Computed values

Bi$_2$GeS$_4$ (space group #62)
functional: r2SCAN
net magnetization: 0.0 μ_B/atom

ScHf$_2$IrPt$_2$SnBiSb (space group #44)
functional: r2SCAN
net magnetization: 0.0 μ_B/atom

BaNiF6 (space group R-3m)
functional: r²SCAN+rVV10
net magnetization: 0.0 μ_B/atom

In11S16 (space group R-3m)
functional: PBEsol
net magnetization: 0.0 μ_B/atom

Co2GaRh3S8 (space group R-3m)
functional: r²SCAN+rVV10
net magnetization: 0.0 μ_B/atom

Sr(N3)2 (space group Fddd)
functional: PBE0
net magnetization: 0.0 μ_B/atom

OsTe2 (space group Pnnm)
functional: r2SCAN
net magnetization: 0.0 μ_B/atom

Li$_4$Al$_3$Te$_6$I (space group #146)
functional: r2SCAN
net magnetization: 0.0 μ_B/atom

Pb2S3 (space group R-3m)
functional: vdW-DF-cx
net magnetization: 0.0 μ_B/atom

CuGaGe$_2$P$_4$ (space group #111)
functional: r²SCAN+rVV10
net magnetization: 0.0 μ_B/atom

YTaRu4Ge2 (space group P4/mmm)
functional: r2SCAN
net magnetization: 0.0 μ_B/atom

RaGe4O9 (space group P-6c2)
functional: HSE06
net magnetization: 0.0 μ_B/atom

Lu$_4$GeMo$_3$O$_{14}$ (space group #146)
functional: r²SCAN+U
net magnetization: 0.0 μ_B/atom

CsKHgGe (space group Pbcm)
functional: r²SCAN+rVV10
net magnetization: 0.0 μ_B/atom

Zn$_2$In$_2$RhVO$_9$ (space group #20)
functional: HSE06
net magnetization: 0.0 μ_B/atom

Ta$_6$Nb$_4$O$_7$ (space group #123)
functional: PBEsol
net magnetization: 0.0 μ_B/atom

KAgTa$_2$Si$_4$O$_{14}$ (space group #4)
functional: r2SCAN
net magnetization: 0.0 μ_B/atom

CdTe3 (space group Cc)
functional: r²SCAN+rVV10
net magnetization: 0.0 μ_B/atom

LiMgCr(PO$_4$)$_2$ (space group #8)
functional: r²SCAN+U
net magnetization: 0.0 μ_B/atom

NiPtO3 (space group Pna21)
functional: r²SCAN+U
net magnetization: 0.0 μ_B/atom

Ge$_2$Bi$_2$Po$_3$Te$_2$ (space group #164)
functional: r²SCAN+D4
net magnetization: 0.0 μ_B/atom

MgAl$_3$SiP$_5$ (space group #4)
functional: r2SCAN
net magnetization: 0.0 μ_B/atom

PbReO$_3$F$_3$ (space group #146)
functional: r²SCAN+rVV10
net magnetization: 0.0 μ_B/atom

Pb$_2$ScSbO$_6$ (space group #146)
functional: r2SCAN
net magnetization: 0.0 μ_B/atom